{"compound": "Si", "space_group": "Fd-3m", "system": "in compression along [100], other stresses relaxed", "method": "r2SCAN meta-GGA", "strain energy at 12% compressive strain [meV atom⁻¹]": 108.9, "strain energy at 14% compressive strain [meV atom⁻¹]": 142.6, "strain energy at 16% compressive strain [meV atom⁻¹]": 178.5, "strain energy at 18% compressive strain [meV atom⁻¹]": 216.2, "strain energy at 20% compressive strain [meV atom⁻¹]": 254.8, "strain energy at 22% compressive strain [meV atom⁻¹]": 294.4}
{"compound": "B1-phase Al0.75Sc0.25N with Zr occupying 18.8% of the cation sites and 6.25% of the cation sites vacant for charge compensation", "system": "stress-free, one quasi-random Al24Sc12Zr9N48 cell", "method": "r2SCAN+rVV10", "CN_eff(N)": 5.3, "mean bond distance of N to its bonded neighbours [Å]": 2.120}
{"compound": "isolated Be⁰–Cs⁰ atom pair", "system": "lowest electronic state found, relative to the separate atoms", "method": "scalar-relativistic MP2", "remark": "not checked against measurements", "interaction energy ΔE_int at 0.4 Å [eV]": 907.7, "interaction energy ΔE_int at 0.45 Å [eV]": 682.0, "interaction energy ΔE_int at 0.5 Å [eV]": 520.7, "interaction energy ΔE_int at 0.6 Å [eV]": 311.8, "interaction energy ΔE_int at 0.7 Å [eV]": 194.6, "interaction energy ΔE_int at 0.8 Å [eV]": 127.8}
{"compound": "SiH2Cl2 on the (321) surface of molybdenum", "method": "detailed balance with unit sticking on rev-vdW-DF2", "remark": "this method missed its lab check on binding energies; some starts fell apart, so it may be short-lived", "desorption rate constant at 200 °C, log10(k/s⁻¹)": 7.8, "desorption rate constant at 300 °C, log10(k/s⁻¹)": 9.2, "desorption rate constant at 400 °C, log10(k/s⁻¹)": 10.1}